| Crystal | Space group | Functional | Refractive index for light polarized perpendicular to the c axis | Refractive index for polarisation parallel to the c-axis |
|---|---|---|---|---|
| ZnGeSe2 | P3m1 | r2SCAN | 3.337 | 3.098 |